First-principles data

Compound & Space group & System & Method & Remark & Result \\
\hline
amorphous InGaZnO4 & - & In atom (bonded to 5 O; 3.53 Å from the defect) at interstitial H (charge +1; as a hydroxyl; nearest metals Zn at 2.2 Å, Zn at 2.4 Å, In at 2.5 Å, Ga at 2.7 Å and Ga at 2.8 Å) & DFT (r2SCAN) & such values missed their lab check, which had only other elements; a learned potential made the glass & ¹¹⁵In C_Q -269 MHz; asymmetry parameter η of the electric field gradient tensor 0.70 \\
Si(100)-(2×1) with the dangling bond of each dimer atom saturated by H & - & band of the symmetric Mo-O stretch of O bonded to Mo (one mode per cell) at the reacting site after the step Si-H* + MoO2Cl2 → Si-MoO2Cl* + HCl, 1.2 nm² per periodic cell & DFT (PBEsol) & the product may have lower forms & mean bond length ⟨r⟩ of the stretching bonds 1.690 Å \\
Al2O3 & R-3c & corundum-type structure, in uniaxial strain normal to (11-20), lateral lattice held & DFT (r2SCAN) & - & P-wave modulus M at small strain 505 GPa \\
C$_{2}$H$_{4}$ on amorphous SiO$_{2}$ with 4.1 Si-CH$_{3}$ groups/nm² & - & associative (non-dissociative) adsorption at 0.69 nm⁻² & HSE06-D3//r2SCAN+rVV10 & not checked against measurements; one small patch, and a learned potential made the glass; at best metastable, as a reacted form is lower in r2SCAN+rVV10 & adsorption energy E$_{ads}$ (negative = exothermic) -0.39 eV \\
amorphous mixed oxide of indium, gallium and zinc in the atomic proportions 5:1:3 & - & In atom (bonded to 5 O; to 6 O without the defect; 3.45 Å from the defect) at interstitial H (charge +1; as a hydroxyl; nearest metals Zn at 2.3 Å, Zn at 2.6 Å, In at 2.6 Å, In at 2.6 Å and Ga at 2.8 Å) & HSE06 on r2SCAN geometries & such values missed their lab check, which had only other elements; a learned potential made the glass & ¹¹⁵In C_Q 147 MHz \\
Al(CH$_{3}$)$_{3}$F* + RhF$_{5}$* -> Al(CH$_{3}$)$_{2}$F* + Rh(CH$_{3}$)F$_{5}$* on Al/Rh-terminated RhAl (110) & - & - & rev-vdW-DF2 & this method puts whole depositions too far uphill & reaction energy at infinite separation of the adsorbed species 0.33 eV \\
reaction Si(CH3)2(N(CH3)2)* → N(CH3)2* + Si(CH3)2* on Mo(110) & - & - & harmonic transition-state theory on RPBE//rev-vdW-DF2 & - & lg(k$_{fwd}$/s⁻¹) at 200 °C 6.7; lg(k$_{fwd}$/s⁻¹) at 300 °C 7.9; lg(k$_{fwd}$/s⁻¹) at 400 °C 8.8; log10 of the reverse rate constant in s⁻¹ at 300 °C, per site at unit coverages 4.8 \\
gaseous CuHF & - & name: fluorohydridocopper & ωB97M-V//ωB97X-D3(BJ) & - & proportion of F 2p character in the vertically ionised molecular orbital 62 %; proportion of Cu 3d character in the vertically ionised molecular orbital 37 %; root-mean-square radius of the orbital emptied on vertical ionisation 1.1 Å \\
wurtzite aluminium nitride & - & Pd$_{\mathrm{i}}$ center & hybrid DFT (HSE06) & a lower state may be missing; less sure for a partly filled d or f shell; a charge may not be stable; the host's gap may be too narrow; this method missed its lab check & E(+2/+3) - E$_{VBM}$ 0.23 eV; E$_{CBM}$ - E(+2/+3) 5.37 eV; E(-2/0) - E$_{VBM}$ 5.48 eV; E$_{CBM}$ - E(-2/0) 0.11 eV \\
Rh$_{3}$Te$_{8}$ & No. 148 & r²SCAN geometry & r2SCAN + Boltzmann transport with a constant mean free path & this method missed its lab check; without dispersion, so weakly bound layers or chains may lie too far apart; so anisotropic that a polycrystal's value can lie far from the mean & low-field ordinary Hall constant at 295 K for a field applied along the a direction (positive if hole-like) -18.4 ×10⁻¹⁰ m³/C; weak-field ordinary Hall constant at 295 K for a c-axis field (positive if hole-like) -15.6 ×10⁻¹⁰ m³/C; low-field ordinary Hall constant at 295 K, averaged over field directions (positive if hole-like) -17.4 ×10⁻¹⁰ m³/C \\
subsurface interstitial O under the Ru(0001) surface & - & 1.7 O atoms/nm², most stable site up to 2.15 Å deep & RPBE on rescaled rev-vdW-DF2 geometries & the same calculation in rev-vdW-DF2 missed its lab check on pure metals & absorption energy (O referenced to gas-phase H$_{2}$O − H$_{2}$, negative = exothermic) 3.45 eV; relative energy vs. surface O 3.69 eV \\
W/Pt(111) (single adatom) & - & - & RPBE & the same calculation in r2SCAN+rVV10 missed its lab check on barriers & E$_{d}$ (hopping, easiest direction) 0.381 eV; E$_{a}$ for exchange with a surface atom 0.863 eV \\
BF$_{3}$ on bare TiN(111) (Ti termination) & - & associative (non-dissociative) adsorption at 1.08 nm⁻² & r2SCAN+rVV10 & the slab's magnetism is unchecked; the slab's magnetism is probably much exaggerated & substrate deformation energy E$_{def}$,sub 0.05 eV; energy cost of distorting the adsorbate from its free geometry to its adsorbed geometry 1.94 eV; interaction energy of adsorbate and substrate frozen in their adsorbed geometries -3.80 eV; nonlocal dispersion contribution to the adsorption energy -0.24 eV; adsorption-induced change in zero-point energy -0.01 eV; harmonic wavenumber of the highest-frequency adsorbate mode 989 1/cm \\
GaCl(NC$_{4}$H$_{8}$)⁻ formation by electron attachment to gas-phase GaCl$_{2}$(NC$_{4}$H$_{8}$) with loss of a neutral chlorine atom & - & ligand: pyrrolidino & PBE0-D3(BJ)//ωB97X-D3(BJ) & not checked against measurements & thermodynamic energy threshold E$_{thr}$ at 0 K 2.01 eV \\
F adsorbed on clean Al(100), coverage 25.1 nm⁻² & - & 1.27 nm² slab cell & RPBE//r2SCAN+rVV10 & a rebuilt layer, which a real surface needn't reach; r2SCAN+rVV10 missed its lab check on level shifts & surface work function 4.43 eV; shift in work function (ΔΦ) caused by the surface modification 0.19 eV \\
3C-carborundum & - & Cl$_{\mathrm{C}}$ center, defect charge of +3 & DFT (PBEsol) & from a small supercell, whose images affect the defect strongly & isotropic on-site force constant of Cl 10.3 eV/Å² \\
Rh & Fm-3m & free-standing 0.96 nm diameter [110] nanowire, 14 atoms per repeat, 300 K, current along the wire & RPBE on rescaled r2SCAN geometries & not checked against measurements; functionals differ widely on its moments & ballistic conductance at -0.2 eV relative to the Fermi level 17.5 G₀; ballistic conductance at -0.1 eV relative to the Fermi level 14.7 G₀; ballistic conductance at +0.1 eV relative to the Fermi level 17.4 G₀; ballistic conductance at +0.2 eV relative to the Fermi level 15.3 G₀ \\
third transition state in the aqueous cleavage of the Ge-Ge bond of GeH(GeH3)F-GeH3 (a cluster model of germanium) by OH⁻ & - & 3 further explicit waters, etchant at 1 mol/L, associative path; at this point: H transfer & ωB97M-V/SMD//B3LYP-D4 & - & IAO net charge q(Ge) of the central atom 1.07 e; q$_{IAO}$(leaving Ge) -0.07 e \\
Ag3BO3 & R32 & r2SCAN structure & DFT (r2SCAN) & the lattice has imaginary phonons at 295 K in one or more functionals & average Fermi velocity 3.60 ×10⁵ m/s \\
Rh$_{3}$Y & No. 194 & r²SCAN geometry & HSE06 + Boltzmann transport with a constant relaxation time & the same calculation in r2SCAN missed its lab check on Hall coefficients for a constant mean free path & low-field ordinary Hall constant at 295 K for a field applied along the a direction (positive if hole-like) -1.77 ×10⁻¹⁰ m³/C; weak-field ordinary Hall constant at 295 K for a c-axis field (positive if hole-like) 1.84 ×10⁻¹⁰ m³/C; low-field ordinary Hall constant at 295 K, averaged over field directions (positive if hole-like) -0.569 ×10⁻¹⁰ m³/C \\
H-terminated Si(001)-(2×1) except at the reaction site & - & reaction GeCl4(g) → GeCl3* + Cl* (dissociative adsorption) at the two atoms of one dimer (bare Ge and bare Ge), in-plane supercell area 2.36 nm² & transition-state theory on rev-vdW-DF2//r2SCAN+rVV10 & r2SCAN+rVV10 missed its lab check on barriers & log10 of the rate constant in s⁻¹ from the adsorbed state at 800 °C 11.5; log10 of the rate constant in s⁻¹ from the adsorbed state at 1000 °C 11.6 \\
a-In-Ga-O (cation ratio In:Ga = 3:1) & - & H atom (neighbours Ga at 1.68 Å (which has 4 O), In at 1.88 Å (4 O); nearest O at 2.43 and 2.44 Å) at an O vacancy holding one H (charge 0; as H on metal; the missing O was bonded to 2 In and 1 Ga; nearest metals In at 2.0 Å, In at 2.1 Å, In at 3.4 Å, In at 3.5 Å and In at 3.7 Å) & HSE06 on r2SCAN geometries & not checked against measurements; a learned potential made the glass; this form is never the stable one in HSE06 & isotropic ¹H HFCC 9.5 MHz; principal ¹H hyperfine coupling constant of least magnitude 8.1 MHz; principal value of A(¹H) with the second-largest magnitude 8.3 MHz; ¹H hyperfine interaction along the principal axis of strongest coupling 12.1 MHz \\
tetragonal (P42/nmc) ZrO2 with Ce on 6.25% of the cation sites & - & clamped to the polar phase's (111) plane at -1% biaxial strain, in its own lowest orientation, one quasi-random Zr30Ce2O64 cell & DFT (LDA) & the same calculation in r2SCAN+rVV10 missed its lab check & mean strain-clamped static permittivity, electronic plus ionic 38.8; static relative permittivity perpendicular to the film plane, strain held fixed, 4-fold axis inclined about 55° to the normal 43.4; lowest principal clamped static permittivity ε^S 21.9; second-largest principal static permittivity at constant strain 40.5; largest principal static dielectric constant at fixed strain 54.1 \\
Σ55 (9-52)[11-2] symmetric tilt grain boundary in bcc Ta & - & - & DFT (r2SCAN) & this method missed its lab check; may depend on the cell's size & GB energy 1.363 J m-2; ΔV/A 0.24 Å \\
complex formation equilibrium NH$_{3}$ + [Ni(NH$_{3}$)$_{3}$(H$_{2}$O)$_{3}$]²⁺ ⇌ [Ni(NH$_{3}$)$_{4}$(H$_{2}$O)$_{2}$]²⁺ + H$_{2}$O in aqueous medium & - & - & LC-ωPBE-D3(BJ)/SMD//B3LYP-D4 with no outer waters & the same calculation in ωB97M-V/SMD missed its lab check; the method's mean absolute error on like measurements is 8.8 log units & log10 K$_{assoc}$ at T = 25 °C 4.7 \\
In$_{2}$O$_{3}$ with an amorphous structure & - & In atom (bonded to 6 O at 2.08 to 2.26 Å), defect-free, melt-quenched sample 4 & LAK on r2SCAN geometries & such values missed their lab check, which had only other elements; a learned potential made the glass & ¹¹⁵In C_Q -106 MHz \\
HfO$_{2}$(001) (monoclinic, clean surface) & - & C atom (bonded to H and 2 C) of intact adsorbed acetylacetone (enol), adsorbed at an areal density of 0.95/nm² & r2SCAN ΔSCF on r2SCAN+rVV10 geometries & not checked against measurements; the surface is metastable, as it has a lower form; at best metastable, as a reacted form is lower; a bond of the surface opens & C 1s core-electron binding energy shift (ΔCEBE) from the C whose bonded neighbours are H and 2 C in gas-phase H(acac) -0.73 eV; initial-state part of the C 1s shift (relative to C bonded to H and 2 C in gaseous Hacac) 0.55 eV; final-state (screening) part of the C 1s shift (relative to C bonded to H and 2 C in gaseous Hacac) -1.28 eV \\
gas-phase electron-impact dissociative ionization e + CFCl$_{2}$I → CFClI⁺ + Cl + 2e & - & - & ωB97M-V//ωB97X-D3(BJ) & - & thermodynamic energy threshold E$_{thr}$ at 0 K 11.03 eV \\
gaseous CuO⁻ & - & singlet, anion of: copper monoxide & ωB97X-D3(BJ) & - & internuclear separation R(Cu–O) 1.688 Å \\
O vacancy in the vicinity of the a-InGa$_{3}$Zn$_{2}$O$_{8}$/a-Al$_{2}$O$_{3}$ interface & - & 1.1 Å into the amorphous InGa3Zn2O8 from interface 1, total charge +2, reaction: H in the O vacancy + H on a nearby anion → the vacancy + H2 & hybrid DFT (HSE06) & one path at one site in one model; not checked against measurements & reverse reaction barrier 0.62 eV \\
adsorbed TaI$_{4}$ on ε-TaN(10-11) (N termination) & - & - & RPBE//rev-vdW-DF2 & the same calculation in rev-vdW-DF2 missed its lab check on binding energies; some starts fell apart, so it may be short-lived & Gibbs adsorption energy within the harmonic approximation at 200 °C and 10 Pa -1.90 eV; Gibbs adsorption energy within the harmonic approximation at 300 °C and 10 Pa -1.61 eV; Gibbs adsorption energy within the harmonic approximation at 400 °C and 10 Pa -1.32 eV \\
4H-SiC (space group P6₃mc) with 1.56% of the Si atoms replaced by As (7.6×10²⁰ cm⁻³) & - & ordered array of neutral impurities on quasi-cubic (k) sites, 4 nearest-neighbor C, pure host's r2SCAN lattice, local symmetry 3m, spin-orbit coupling neglected & TASK on r2SCAN geometries & not checked against measurements; another form is close in energy, and other methods may prefer it & free-electron-to-donor ratio n/N$_{D}$ 1 \\